Within PBEsol, alpha-TiO(100) (7.9-Å-thick slab) is found to have a surface energy of 2.33 J/m².
Nb1 Si4 Ti1(010) (No. 38) (7.0-Å-thick slab) was studied in RPBE (remark: doubtful: it includes the strain energy of another functional's geometry), where its surface energy equals 1.61 J/m².